Calculated properties

| formula | symmetry | system | functional | remark | result |
|---|---|---|---|---|---|
| Rb₂K₂ZnCdPbSn | Cm | 2/2 superlattice | DFT-PBEsol | - | E_f -0.15 eV per atom |
| intermetallic MnCu₄ZnAl₂ | P4/mmm | - | vdW-DF-cx | - | magnetic moment per atom 0.39 μB/atom |
| intermetallic TaNi₂Pd | Pmmn | - | DFT-PBEsol | - | E_f -0.37 eV per atom |
| intermetallic Zr₆CdIn | Pm3̄ | 1/1 superlattice | HSE12 | doubtful: the average over energy may be far from the value at the Fermi level itself, and can even change the other way | DOS near E_F (about ±0.4 eV) 0.524 states/eV per atom |
| tetragonal Mo2B | I4/mcm | - | DFT (LDA) | - | DOS near E_F (about ±0.4 eV) 0.659 states/eV per atom |
| CsSnClBr2 | Amm2 | - | DFT-PBEsol | - | mean atomic volume 36.5 A^3/atom |
| cadmium scandium oxide CdSc₂O | R3̄m | - | DFT-HSE06 | - | E_f -1.61 eV per atom |
| intermetallic Zr₄MnFeZn₂ | P4/mmm | 1/1 superlattice | DFT (LDA) | - | calculated band gap 0.00 eV |